* h-BN [P63/mmc], N on B's site next to O on N's site, at the measured lattice, charge +1, Cs symmetry: RPBE average N–N bond length over 2 bonds to the defect N 1.332 Å, average O–B bond length over 2 bonds to the defect O 1.392 Å